Calculated properties

crystal & space group & case & functional & electron work function [eV] & observed \\
\hline
BaCu4Te2 & Cmmm & (130) surface & DFT-PBEsol & 3.58 & - \\
hexagonal LaIr3B2 & P6/mmm, #191 & (10-11)-oriented surface & DFT-r2SCAN & 3.49 & - \\
orthorhombic Sc2MoB5 & Cmcm, #63 & (131)-oriented surface & DFT-r2SCAN & 3.88 & - \\
cubic Nb13Ge3 & Fm-3, #202 & (312)-oriented surface & DFT-r2SCAN & 3.90 & - \\
tetragonal ErNi2P2 & I4/mmm, #139 & (116)-oriented surface, no spin & DFT-r2SCAN & 3.94 & - \\
Ti2Be2C3 & R-3m & (01-15) surface & DFT-r2SCAN & 4.24 & - \\
rhombohedral Fe4CoAlSi4 & R3m, #160 & (11-20)-oriented surface & DFT-r2SCAN & 4.79 & - \\
hexagonal Sc2Os3Si & P6_3/mmc, #194 & (10-11)-oriented surface & DFT-r2SCAN & 3.52 & - \\
tetragonal CaCo4 & I4/mmm, #139 & (105)-oriented surface & DFT-r2SCAN & 3.55 & - \\
Sc3Os2IrGe2B & Amm2 & (010) surface & DFT-r2SCAN & 4.14 & - \\
hexagonal LaPd2Cd3 & P6/mmm, #191 & (21-31)-oriented surface & DFT-PBEsol & 3.79 & - \\
orthorhombic ErWB4 & Cmmm, #65 & (110)-oriented surface & DFT-r2SCAN & 4.51 & - \\
orthorhombic Cs3AuBr & Ama2, #40 & (010)-oriented surface & r2SCAN+rVV10 & 2.44 & - \\
V4NiB4 & C2/m & (11-2) surface, no spin & DFT-r2SCAN & 4.87 & - \\
KBaAu4 & P6/mmm & (10-12) surface & DFT-r2SCAN & 3.20 & - \\
cubic Ag3Ge5P6 & I-43m, #217 & (100)-oriented surface & DFT-r2SCAN & 4.66 & - \\
tetragonal Y2ZnAs4 & P-4m2, #115 & (112)-oriented surface & DFT-PBEsol & 4.40 & - \\
La3Ag & Pm-3m & (221) surface & r2SCAN+rVV10 & 2.93 & - \\
white tin (tin) & - & (100)-oriented surface & DFT-r2SCAN & 4.19 & work function 4.4 eV ((100) face) \\
tetragonal InRhTeO6 & P4_2nm, #102 & (110)-oriented surface & DFT-r2SCAN & 6.58 & - \\
tetragonal Sm5Ir3 & P4/ncc, #130 & (100)-oriented surface & DFT-r2SCAN & 3.08 & - \\
A15 Ta3Sb & - & (310)-oriented surface & DFT-r2SCAN & 3.99 & - \\
rhombohedral LaZnO & R-3m, #166 & (10-11)-oriented surface & DFT-r2SCAN & 3.10 & - \\
NbS2 & R-3m & (0001) surface & r2SCAN+rVV10 & 5.49 & - \\
monoclinic BaLaN4 & C2, #5 & (20-3)-oriented surface & DFT-r2SCAN & 2.17 & - \\
CuAu-type MgIn & - & (112)-oriented surface & DFT-r2SCAN & 3.83 & - \\
hexagonal Y2ZrB6 & P6/mmm, #191 & (10-13)-oriented surface & DFT-r2SCAN & 3.40 & - \\
rhombohedral Sc2MgIr2Sb2 & R-3m, #166 & (0001)-oriented surface & DFT-r2SCAN & 3.24 & - \\
PtBe4Al & F-43m & (110) surface & DFT-r2SCAN & 4.44 & - \\
orthorhombic Co2NiB & Pnma, #62 & (021)-oriented surface & DFT-r2SCAN & 4.77 & - \\
Zr5Si4 & P41212 & (210) surface & DFT-r2SCAN & 3.75 & - \\
Co2Si & Pnma & (210) surface & DFT-r2SCAN & 4.81 & - \\